First-principles data

aqueous [NbO(C2H4NO2)(OH)2(H2O)] (distorted octahedral, singlet, ligand bound by 1 amine N and 1 carboxyl O; ligand, in any protonation state: glycinate) was studied in B3LYP-D4/C-PCM with no outer waters, where its Nb–O_carboxyl bond distance equals 2.099 angstrom, its d(Nb–N_amine) equals 2.331 angstrom, its Nb–O(oxido) bond length equals 1.728 angstrom, its d(Nb–OH) equals 1.945 angstrom and its r(Nb–O$_{water}$) equals 2.439 angstrom.
CHCHCHCO/Rh(111) was studied in rev-vdW-DF2, where its d$_{min}$(C–Rh), adsorbate C to surface Rh equals 2.04 angstrom, its d$_{min}$(O–Rh), adsorbate O to surface Rh equals 2.11 angstrom, its longest carbon-hydrogen bond length in the adsorbate equals 1.13 angstrom, its longest intra-adsorbate C-C bond length equals 1.46 angstrom and its length of the C–O bond in the adsorbed state equals 1.27 angstrom.
Al(C2H5)3F adsorbed on Al/Ir-terminated IrAl(110) was studied in rev-vdW-DF2 (remark: a bond is so stretched that an adsorbate may be little more than its pieces), where its net adsorbate charge (Bader partitioning of the electron density) equals -0.10 e, its ΔΦ upon adsorption (1 adsorbate per 1.02 nm²) equals -0.76 eV and its wavenumber of the stiffest harmonic adsorbate mode equals 3017 cm-1.
SiCl$_2$ adsorbed on a β-Si$_3$N$_4$(0001) surface terminated with 6.0 NH$_2$ nm⁻² and 6.0 NH nm⁻² (coverage 0.67 per nm², intact) was studied in RPBE-D3//r2SCAN+rVV10 (remark: not checked against measurements; at best metastable, as a reacted form is lower in r2SCAN+rVV10), where its E$_{ad}$ (negative values indicate attraction to the surface) equals -1.54 eV.
Within r2SCAN + spin-orbit coupling + Boltzmann transport with a constant mean free path, Ca$_2$LiGe$_3$ (Pnnm, #58) (r2SCAN structure, axes c < a < b) (remark: the same calculation in r2SCAN missed its lab check; so anisotropic that a polycrystal's value can lie far from the mean; numerically unsure, as it hardly conducts in one direction) is found to have an ordinary Hall coefficient R$_0$ at 295 K in a weak field parallel to a (negative for electron-like carriers) of 0.786 ×10⁻¹⁰ m³/C, an ordinary Hall coefficient for B ∥ b and ω$_{cτ}$ ≪ 1 at 295 K (R$_H$ < 0 for electrons) of 13.8 ×10⁻¹⁰ m³/C, a low-field ordinary Hall coefficient R$_H$ at 295 K for B ∥ c of 12.7 ×10⁻¹⁰ m³/C and an ordinary Hall effect (OHE) coefficient averaged over orientations at 295 K (weak field, negative for electrons) of 9.11 ×10⁻¹⁰ m³/C.
thermal IrSi ALD on IrSi(011) (Si termination, b < a < c) with IrF$_6$ precursor followed by SiH$_4$ co-reactant (doses: 10 Pa for 2 s then 100 Pa for 10 s, with 5 s purges) was studied in a mean-field microkinetic model on optB88-vdW//rev-vdW-DF2 (worse than guessing on published processes) (remark: this model missed its lab check; saturation is unsure, as dense layers rebuild the surface; self-limited growth, off the film's composition; the amount may depend on the film's assumed reach), where its net Ir GPC at 100 °C equals 3.0 atoms/nm², its net Si GPC at 100 °C equals 5.0 atoms/nm², its net Ir GPC at 200 °C equals 4.8 atoms/nm², its net Si GPC at 200 °C equals 8.0 atoms/nm², its net Ir GPC at 300 °C equals 15 atoms/nm² and its net Si GPC at 300 °C equals 25 atoms/nm².
Within transition-state theory on r2SCAN+rVV10, the reaction Ru(tmm)(CO)3 → Ru(tmm)(CO)2* + CO* (Ru(tmm)(CO)3 = tricarbonyl(trimethylenemethane)ruthenium) at a full inhibitor layer of iodoethane (bound by EtI → C2H5* + I*; 2.7 per nm²) on clean Cu(111) (1.48 nm² cell, gas at 10 Pa) (remark: not checked against measurements; from a constrained structure, not a true saddle; the product can fall back, so it assumes a further step that takes 1 s; with estimated vibrations) is found to have a log10 of the site-normalized net reaction rate in s⁻¹ at 150 °C, with competing channels neglected of -13.5, a log10 of the site-normalized net reaction rate in s⁻¹ at 250 °C, with competing channels neglected of -13.4 and a log10 of the site-normalized net reaction rate in s⁻¹ at 350 °C, with competing channels neglected of -13.4.
Within harmonic transition-state theory on RPBE//rev-vdW-DF2, the reaction Si3H8* + Br* → SiH3SiH2SiH2* + HBr* on Si-terminated ZrSi2(021) (axes c < a < b) (remark: a pose with a barely broken bond is lower) is found to have a log10 of the forward rate constant in site⁻¹ s⁻¹ at 200 °C and unit coverages of -4.5, a log10 of the forward rate constant in site⁻¹ s⁻¹ at 300 °C and unit coverages of -1.5 and a log10 of the forward rate constant in site⁻¹ s⁻¹ at 400 °C and unit coverages of 0.7.
an unsupported (110) nanosheet comprising 7 cationic layers of m-HfO$_2$ (P21/c) (bare) was studied in r2SCAN+rVV10 (remark: not checked against measurements; the k-mesh can miss a band edge), where its IE (higher-E$_{vac}$ face) equals 5.73 eV, its ionisation energy I measured to the lower of the slab's two vacuum levels equals 5.67 eV, its electron affinity (EA) at the higher-vacuum-level face equals 1.82 eV, its E$_{EA}$ on the low-vacuum-level side of the slab equals 1.76 eV and its calculated E$_{gap}$ (counting any surface states) equals 3.90 eV.
Within transition-state theory on rev-vdW-DF2//r2SCAN+rVV10 (no better than guessing on published processes), the initial uptake of HfCl4 after the inhibitor trimethoxy(propyl)silane (100 Pa; a layer with a one-molecule gap in each cell wherever it stays) on Si(100)-(2×1) surface with two H per dimer (one on each atom) versus an amorphous SiO$_2$ surface with 4.1 OH sites per nm² (precursor at 10 Pa) (remark: this method missed its lab check on sticking probabilities; first steps on ideal surfaces, not a film's selectivity; one patch of a glass that a learned potential made; the limits are for a further step that takes 1 s or no time; the slab has a lower form; this approach missed its lab check on selectivity) is found to have a lower bound on log10 of the ratio of the uptake rate on H-terminated Si to that on SiO$_2$ at 150 °C of -19.7, a lower bound on log10 of the ratio of the uptake rate on H-terminated Si to that on SiO$_2$ at 250 °C of -16.4, a lower bound on log10 of the ratio of the uptake rate on H-terminated Si to that on SiO$_2$ at 350 °C of -13.8, an upper limit at 150 °C of log10(uptake rate on H-terminated Si / uptake rate on SiO$_2$) of -13.4, an upper limit at 250 °C of log10(uptake rate on H-terminated Si / uptake rate on SiO$_2$) of -11.3 and an upper limit at 350 °C of log10(uptake rate on H-terminated Si / uptake rate on SiO$_2$) of -9.5.
Within harmonic transition-state theory on rev-vdW-DF2, the reaction Mo(N(CH3)2)(NH2)* → Mo(HN(CH3)2)(NH)* on Mo/N-terminated β-Mo2N(001) (remark: this method missed its lab check on barriers) is found to have a log10(k$_f$/s⁻¹) at 200 °C of -6.3, a log10(k$_f$/s⁻¹) at 300 °C of -2.7, a log10(k$_f$/s⁻¹) at 400 °C of -0.2 and a log10 of the reverse rate constant in s⁻¹ at 300 °C of 4.2.
the gas-phase dissociative electron attachment e⁻ + AsEt3 → AsEt2 + C2H5⁻ was studied in PBE0-D3(BJ)//ωB97X-D3(BJ) (remark: not checked against measurements), where its thermodynamic threshold (T = 0 K) equals 2.94 eV.
A surface Al atom (bonded to 4 O and F, and to O of the adsorbate; 1.7 Å below the adsorbate-free surface's top heavy atom) beside intact adsorbed HCOOH on amorphous Al$_2$O$_3$ surface with F at an areal density of 7.2 atoms/nm² (coverage 0.90 per nm²) was studied in r2SCAN+rVV10 (remark: one small patch, and a learned potential made the glass; the surface is metastable, as it has a lower form), where its smallest bonded Al–O distance equals 1.83 angstrom, its Al-O bond length (max) equals 2.14 angstrom, its internuclear distance of the aluminum-fluorine bond equals 1.84 angstrom and its Al–O(ads) bond length equals 1.89 angstrom.
gaseous B(OMe)3 (name: trimethoxyborane) was studied in ωB97X-D3(BJ), where its center–ligand internuclear distance R(B–O) equals 1.368 angstrom and its O–B–O valence angle equals 120 degrees.
Ru$_2$MgSc$_3$ (P4/mmm, #123) was studied in LAK (remark: not checked against measurements), where its areal ballistic conductance for transport normal to the (001) plane equals 0.516 ×10¹⁵ S/m², its areal ballistic conductance for transport normal to the (100) plane equals 0.522 ×10¹⁵ S/m², its areal ballistic conductance for transport normal to the (110) plane equals 0.591 ×10¹⁵ S/m², its areal ballistic conductance for transport normal to the (101) plane equals 0.560 ×10¹⁵ S/m², its areal ballistic conductance for transport normal to the (111) plane equals 0.602 ×10¹⁵ S/m² and its direction-averaged specific Sharvin conductance equals 0.589 ×10¹⁵ S/m².
Within ωB97M-V//ωB97X-D3(BJ), the reactant-complex minimum on the gas-phase potential energy surface for the addition MoO$_2$I$_2$ + HCHO → Mo(HCOO)(OH)I$_2$ (singlet) (remark: not checked against measurements) is found to have a H − H(separated reactants) at 298 K of -30.0 kJ mol⁻¹.
the tetragonal P42/nmc phase of ZrO$_2$ with Al (6.25% of cation sites) and Y (6.25% of cation sites), charge-balanced by vacancies on 3.12% of the O sublattice (stress-free, one quasi-random Zr28Al2Y2O62 cell) was studied in r2SCAN+rVV10 (remark: not checked against measurements), where its mean electronic dielectric constant equals 4.91.
Interstitial H (charge 0; as H on metal; nearest metals In at 2.3 Å, Ga at 3.1 Å, In at 3.1 Å, Zn at 3.2 Å and In at 3.2 Å) in amorphous InGaZnO4 of low density (5.24 g/cm³) was studied in r2SCAN meta-GGA (remark: not checked against measurements; a learned potential made the glass; this form is never the stable one in HSE06), where its rms EPR linewidth ΔB$_{rms}$ (whole pattern, In, Ga and H hyperfine structure) equals 36.0 mT, its standard deviation of the full EPR spectrum due to In, Ga and H hyperfine splittings excluding the largest-contributing nucleus equals 22.6 mT and its PR_spin (fraction of cell, ≈170 atoms) equals 0.018.
Within scalar-relativistic r2SCAN, the Mn + Se system (two neutral atoms in free space) (lowest electronic state found, spin-unrestricted) is found to have a net unpaired electron count at an internuclear distance of 0.6 Å of 1, a net unpaired electron count at an internuclear distance of 0.7 Å of 3, a net unpaired electron count at an internuclear distance of 0.8 Å of 3, a net unpaired electron count at an internuclear distance of 0.9 Å of 3, a net unpaired electron count at an internuclear distance of 1 Å of 3 and a net unpaired electron count at an internuclear distance of 1.1 Å of 5.
Within DFT-LDA, the perovskite polymorph of SrTiO$_3$ ((001) film at -0.5% biaxial strain, space group I4/mcm, pseudocubic axes a ≤ b, single domain at 0 K and fixed strain) (remark: the same calculation in r2SCAN+rVV10 missed its lab check; functionals disagree on whether it's polar; omits the quantum motion that keeps real SrTiO3 non-polar) is found to have a cross-plane relative permittivity ε$_r$ from the D–E chord between ±1 MV/cm of 204, an out-of-plane induced polarization at 1 MV/cm of 17.94 μC cm⁻² and a stored energy density U (E = 1 MV/cm, out of plane) of 5.66 J/cm³.
The removal of one surface atom as GaF3(g) on rearranged bare (010) surface of β-Ga$_2$O$_3$ after fluorine replaces 7.3 oxygen atoms per square nanometer in a ratio of 2 F to one O (1.37 nm² cell) was studied in HSE06//r2SCAN+rVV10 (remark: not checked against measurements; a rebuilt layer, which a real surface needn't reach; an upper bound), where its removal energy at the easiest site found, with any ligands taken from the surface equals 3.99 eV.
Within HSE06 ΔSCF on r2SCAN+rVV10 geometries, a C atom (in CH3; bonded to 3 H, and to O of the surface) of reacted CH2 (turned into CH3 (with H from the slab, on O)) on amorphous SiO$_2$ with 4.1 OH groups/nm² (coverage 0.69 per nm²) (remark: its lab check passed, but had no case like this; one small patch, and a learned potential made the glass; the surface is metastable, as it has a lower form; other products may be lower) is found to have a binding energy E$_b$ of the carbon 1s level with respect to the vacuum level of the surface without adsorbates (calibrated to one measured line) of 292.49 eV.
Within r2SCAN meta-GGA, (010) face of MnP-type PtSi with an isolated N adatom in each surface cell (134 Å² surface cell) (remark: not checked against measurements) is found to have a k∥-conserving fraction of electron reflection of 0.53 and an electron interband reflection coefficient of 0.41.
Within r2SCAN+rVV10, a surface Si atom (bonded to 3 Si, and to B of the adsorbate; level with the adsorbate-free surface's top heavy atom) beside the adsorbed product of the step Si-H* + B2H6 → Si-B2H5* + H2 on Si(100)-(2×1), with one H on each dimer atom (coverage 0.85 per nm²) (remark: the product may have lower forms) is found to have a shortest Si–Si bond length of 2.36 angstrom, a Si-Si bond length (max) of 2.41 angstrom and a Si–B(ads) bond length of 2.02 angstrom.